LDA predicts that polar orthorhombic (Pca21) ZrO2 with La on 6.25% of the cation sites and compensating vacancies on 1.56% of the O sites ((111) film at +2% biaxial strain, one quasi-random Zr30La2O63 cell, uniform polarization reversal with oxygen crossing the cation planes, through Pbcm) (remark: not checked against measurements) has a polarization reversal barrier of 136.7 meV per formula unit, an E_reversed − E_initial (dopants fixed in place) of -1.3 meV per formula unit and a c-axis spontaneous polarization, half the polarization change on switching of 69.8 μC/cm2.

HSE06 on r2SCAN+rVV10 geometries gives Pca2₁ ZrO2:C (1.56% anion-site substitution, 1.56% of O sites vacant for charge compensation) (zero stress, Zr32CO62 supercell, lowest-energy unconstrained polarization switching path found for 32 formula units) (remark: not checked against measurements; its saddle is one of uniform reversal) a polarization reversal barrier of 16.9 meV per formula unit.

PBEsol predicts that wurtzite AlN co-doped with Mg (16.7% of cation sites) and Hf (16.7% of cation sites) ((0001) film, -3% biaxial strain, one Al32Mg8Hf8N48 SQS, lowest-barrier unconstrained switching path found, 48 f.u.) (remark: not checked against measurements) has a polarization reversal barrier of 66.1 meV per formula unit.

r2SCAN+rVV10 gives wurtzite AlN with Be on 25% of the cation sites and Hf on 25% of the cation sites (stress-free, one quasi-random Al24Be12Hf12N48 cell, uniform polarization reversal through the layered hexagonal structure) (remark: not checked against measurements) a polarization reversal barrier of 142.5 meV per formula unit, an E_reversed − E_initial (dopants fixed in place) of 10.9 meV per formula unit and a c-axis spontaneous polarization, half the polarization change on switching of 105.5 μC/cm2.

r2SCAN+rVV10 gives wurtzite GaN with 16.7% Cr on the cation sublattice (zero stress, one Ga40Cr8N48 SQS supercell, coherent switching path through the planar layered-hexagonal structure) (remark: not checked against measurements) a polarization reversal barrier of 335.7 meV per formula unit and an E_reversed − E_initial (dopants fixed in place) of 3.7 meV per formula unit.

r2SCAN+rVV10 predicts that polar orthorhombic (Pca21) ZrO2 ((011) film at -1% biaxial strain, uniform polarization reversal through the tetragonal structure) (remark: not checked against measurements) has a polarization reversal barrier of 41.3 meV per formula unit, a c-axis spontaneous polarization, half the polarization change on switching of 55.9 μC/cm2 and an out-of-plane spontaneous polarization of 39.9 μC/cm2.

r2SCAN+rVV10 gives polar orthorhombic (Pca21) Hf0.5Zr0.5O2 with Be on 3.12% of the cation sites and compensating vacancies on 1.56% of the O sites ((111) film at +2% biaxial strain, one quasi-random Zr16Hf15BeO63 cell, lowest unconstrained path found for polarization reversal in 32 formula units) (remark: not checked against measurements; the saddle is unconfirmed) a polarization reversal barrier of 23.3 meV per formula unit.

LDA gives wurtzite GaN co-doped with Ca (12.5% of cation sites) and Ge (12.5% of cation sites) (σ = 0, Ga36Ca6Ge6N48 SQS (one configuration), lowest path found for P reversal of 48 f.u., no constraint on the path) (remark: not checked against measurements) a polarization reversal barrier of 82.1 meV per formula unit.

PBEsol gives polar orthorhombic (Pca21) Hf0.5Zr0.5O2 (Hf16Zr16O64 SQS (one configuration), (101) film strained biaxially by +1%, collective polarization reversal, anions crossing the cation planes, Pbcm-mediated) (remark: not checked against measurements) a polarization reversal barrier of 170.3 meV per formula unit and a c-axis spontaneous polarization, half the polarization change on switching of 68.2 μC/cm2.

r2SCAN predicts that ferroelectric orthorhombic Hf0.5Zr0.5O2 (space group Pca21) with 6.25% of the anion sites occupied by S (unstressed, one Hf16Zr16O60S4 SQS, uniform polarization inversion, SA-type oxygen displacement across the cation planes, Pbcm structure on the path) (remark: not checked against measurements) has a polarization reversal barrier of 73.2 meV per formula unit, an E_reversed − E_initial (dopants fixed in place) of 2.0 meV per formula unit and a c-axis spontaneous polarization, half the polarization change on switching of 54.8 μC/cm2.

r2SCAN+rVV10 predicts that As-doped wurtzite Al0.75Sc0.25N (8.33% anion substitution) (σ = 0, Al36Sc12N44As4 SQS (one configuration), lowest path found for P reversal of 48 f.u., no constraint on the path) (remark: not checked against measurements) has a polarization reversal barrier of 74.4 meV per formula unit.

PBEsol predicts that wurtzite AlN co-doped with Zn (16.7% of cation sites) and Hf (16.7% of cation sites) ((0001) film, -3% biaxial strain, one Al32Zn8Hf8N48 SQS, lowest-barrier unconstrained switching path found, 48 f.u.) (remark: not checked against measurements) has a polarization reversal barrier of 68.6 meV per formula unit.

PBEsol predicts that polar orthorhombic (Pca21) ZrO2 with Be on 3.12% of the cation sites and compensating vacancies on 1.56% of the O sites ((001) film at -2% biaxial strain, one quasi-random Zr31BeO63 cell, uniform polarization reversal with oxygen crossing the cation planes, through Pbcm) (remark: not checked against measurements) has a polarization reversal barrier of 121.9 meV per formula unit, an E_reversed − E_initial (dopants fixed in place) of 10.3 meV per formula unit and a c-axis spontaneous polarization, half the polarization change on switching of 70.4 μC/cm2.

r2SCAN gives polar Pca2₁ Hf0.5Zr0.5O2 with cation-site fractions of 6.25% Zn and 6.25% W (at zero stress, one Hf14Zr14Zn2W2O64 SQS realization, spatially uniform switching, roles of polar and spacer layers exchanged) (remark: not checked against measurements; another path to the same state is lower) a polarization reversal barrier of 45.7 meV per formula unit.

PBEsol gives wurtzite AlN with Mg on 8.33% of the cation sites and Si on 8.33% of the cation sites ((0001) film at +1% biaxial strain, one quasi-random Al40Mg4Si4N48 cell, lowest unconstrained path found for polarization reversal in 48 formula units) (remark: not checked against measurements) a polarization reversal barrier of 81.2 meV per formula unit.

HSE06 on r2SCAN+rVV10 geometries gives Al,H-codoped polar orthorhombic HfO2 (Pca2₁) with Al on 3.12% of cation sites and H on 1.56% of anion sites (no applied stress, one quasirandom Hf31AlO63H supercell, single-domain homogeneous reversal by way of the T phase (P4_2/nmc)) (remark: not checked against measurements; the tetragonal structure is distorted) a polarization reversal barrier of 69.8 meV per formula unit.

HSE06 on r2SCAN+rVV10 geometries gives polar Pca2₁ HfO2 with cation-site fractions of 6.25% Y and 6.25% Ta (Hf28Y2Ta2O64 SQS (one configuration), (001) film strained biaxially by -2%, collective polarization reversal, anions crossing the cation planes, Pbcm-mediated) (remark: not checked against measurements) a polarization reversal barrier of 161.5 meV per formula unit.

r2SCAN+rVV10 gives ferroelectric orthorhombic ZrO2 (space group Pca21) with 6.25% of the anion sites occupied by Se (stress-free conditions, Zr32O60Se4 computational cell, concerted polarization reversal of the whole cell via the tetragonal state) (remark: not checked against measurements; the tetragonal structure is no minimum here, so the path may pass by others) a polarization reversal barrier of 194.2 meV per formula unit, an E_reversed − E_initial (dopants fixed in place) of -0.1 meV per formula unit and a c-axis spontaneous polarization, half the polarization change on switching of 61.0 μC/cm2.

LDA predicts that wurtzite GaN co-doped with Zn (16.7% of cation sites) and Hf (16.7% of cation sites) ((0001) film, -2% biaxial strain, one Ga32Zn8Hf8N48 SQS, lowest-barrier unconstrained switching path found, 48 f.u.) (remark: not checked against measurements) has a polarization reversal barrier of 106.4 meV per formula unit.

PBEsol gives polar Pca2₁ Hf0.5Zr0.5O2 with cation-site fractions of 3.12% Si and 3.12% Ce (no applied stress, one quasirandom Hf15Zr15SiCeO64 supercell, single-domain homogeneous reversal by way of the T phase (P4_2/nmc)) (remark: not checked against measurements; the tetragonal structure is distorted) a polarization reversal barrier of 34.0 meV per formula unit, an E_reversed − E_initial (dopants fixed in place) of -4.7 meV per formula unit and a c-axis spontaneous polarization, half the polarization change on switching of 49.1 μC/cm2.

r2SCAN+rVV10 predicts that polar Pca2₁ HfO2 containing Y on 6.25% of cation sites together with compensating O-site vacancies on 1.56% of O sites (Hf30Y2O63 SQS (one configuration), (001) film strained biaxially by -1%, collective polarization reversal, anions crossing the cation planes, Pbcm-mediated) (remark: not checked against measurements) has a polarization reversal barrier of 163.5 meV per formula unit, an E_reversed − E_initial (dopants fixed in place) of 2.9 meV per formula unit and a c-axis spontaneous polarization, half the polarization change on switching of 67.0 μC/cm2.

HSE06 on r2SCAN+rVV10 geometries gives wurtzite Al0.75Sc0.25N with Mg on 4.17% of the cation sites and Si on 4.17% of the cation sites (stress-free, one quasi-random Al32Sc12Si2Mg2N48 cell, lowest unconstrained path found for polarization reversal in 48 formula units) (remark: not checked against measurements) a polarization reversal barrier of 73.9 meV per formula unit.

r2SCAN+rVV10 gives w-ZnO with 2.08% Si and 2.08% compensating vacancies on the cation sublattice (zero stress, one Zn46SiO48 SQS supercell, coherent switching path through the planar layered-hexagonal structure) (remark: not checked against measurements) a polarization reversal barrier of 99.3 meV per formula unit, an E_reversed − E_initial (dopants fixed in place) of 0.0 meV per formula unit and a c-axis spontaneous polarization, half the polarization change on switching of 85.4 μC/cm2.

HSE06 on r2SCAN+rVV10 geometries predicts that polar Pca2₁ Hf0.75Zr0.25O2 containing Gd on 12.5% of cation sites together with compensating O-site vacancies on 3.12% of O sites (no applied stress, one quasirandom Hf21Zr7Gd4O62 supercell, single-domain homogeneous reversal by way of the T phase (P4_2/nmc)) (remark: not checked against measurements) has a polarization reversal barrier of 38.2 meV per formula unit.

PBEsol predicts that Y,H-codoped polar orthorhombic ZrO2 (Pca2₁) with Y on 3.12% of cation sites and H on 1.56% of anion sites (no applied stress, one quasirandom Zr31YO63H supercell, single-domain homogeneous reversal by way of the T phase (P4_2/nmc)) (remark: not checked against measurements) has a polarization reversal barrier of 39.1 meV per formula unit, an E_reversed − E_initial (dopants fixed in place) of 6.2 meV per formula unit and a c-axis spontaneous polarization, half the polarization change on switching of 52.2 μC/cm2.

PBEsol gives polar Pca2₁ HfO2 containing Sc on 6.25% of cation sites together with compensating O-site vacancies on 1.56% of O sites (Hf30Sc2O63 SQS (one configuration), (111) film strained biaxially by +1%, collective polarization reversal, anions crossing the cation planes, Pbcm-mediated) (remark: not checked against measurements) a polarization reversal barrier of 171.0 meV per formula unit, an E_reversed − E_initial (dopants fixed in place) of -1.1 meV per formula unit and a c-axis spontaneous polarization, half the polarization change on switching of 68.3 μC/cm2.

r2SCAN+rVV10 predicts that Sc,Cl-codoped polar orthorhombic ZrO2 (Pca2₁) with Sc on 6.25% of cation sites and Cl on 3.12% of anion sites (at zero stress, one Zr30Sc2O62Cl2 SQS realization, spatially uniform switching, roles of polar and spacer layers exchanged) (remark: not checked against measurements) has a polarization reversal barrier of 63.4 meV per formula unit, an E_reversed − E_initial (dopants fixed in place) of 61.1 meV per formula unit and a c-axis spontaneous polarization, half the polarization change on switching of 43.3 μC/cm2.

PBEsol predicts that polar orthorhombic (Pca21) ZrO2 with N on 1.56% of the anion sites and F on 1.56% of the anion sites (stress-free, Zr32O62NF cell, lowest unconstrained path found for polarization reversal in 32 formula units) (remark: not checked against measurements; its saddle is one of uniform reversal) has a polarization reversal barrier of 40.5 meV per formula unit.

HSE06 on r2SCAN+rVV10 geometries gives polar Pca2₁ Hf0.5Zr0.5O2 containing Lu on 6.25% of cation sites together with compensating O-site vacancies on 1.56% of O sites (Hf15Zr15Lu2O63 SQS (one configuration), (111) film strained biaxially by -2%, collective polarization reversal with role reversal of polar and spacer layers) (remark: not checked against measurements) a polarization reversal barrier of 40.8 meV per formula unit.

HSE06 on r2SCAN+rVV10 geometries gives wurtzite GaN co-doped with Mg (16.7% of cation sites) and Ti (16.7% of cation sites) ((0001) film, 0% biaxial strain, one Ga32Mg8Ti8N48 SQS, lowest-barrier unconstrained switching path found, 48 f.u.) (remark: not checked against measurements) a polarization reversal barrier of 89.2 meV per formula unit.

LDA predicts that Y,H-codoped polar orthorhombic HfO2 (Pca2₁) with Y on 3.12% of cation sites and H on 1.56% of anion sites (at zero stress, one Hf31YO63H SQS realization, spatially uniform switching, roles of polar and spacer layers exchanged) (remark: not checked against measurements; another path to the same state is lower) has a polarization reversal barrier of 137.6 meV per formula unit.

r2SCAN+rVV10 gives polar Pca2₁ Hf0.75Zr0.25O2 containing Gd on 6.25% of cation sites together with compensating O-site vacancies on 1.56% of O sites (σ = 0, Hf23Zr7Gd2O63 SQS (one configuration), lowest path found for P reversal of 32 f.u., no constraint on the path) (remark: not checked against measurements) a polarization reversal barrier of 47.0 meV per formula unit.